First-principles data

| Crystal | Case | Theory | Remark | Segregation energy from the film's middle (negative if favorable) [eV per Gd] |
|---|---|---|---|---|
| free-standing Hf0.5Zr0.5O2 slab (parent phase: polar orthorhombic Pca21, orientation: (001), cation layers: 6) | polar axis c, Hf and Zr in alternate planes, 1×2 cell, with 2 × (OH⁻ added on the positive face and H⁺ added on the negative face), doped with 2 Gd for Hf and 1 O vacancy per 53 Å² cell, dopants in the outermost cation layer at the polarization's positive face | PBEsol on r2SCAN+rVV10 geometries | the same calculation in r2SCAN+rVV10 missed its lab check; includes a lasting rearrangement of the host; the doped film is only metastable with the dopants in the middle | -0.416 |
| vacuum-separated HfO2 (101) slab containing 6 cation planes and constructed from the tetragonal structure (space group P42/nmc) | indexing cell: 3.6 × 3.6 × 5.2 Å, surfaces: bare, defects per 45 Å² cell: 2 Gd_Hf and 1 V_O, dopant position: outermost cation layer | PBEsol on r2SCAN+rVV10 geometries | the same calculation in r2SCAN+rVV10 missed its lab check; the doped film is only metastable; the doped film is only metastable with the dopants in the middle | -0.657 |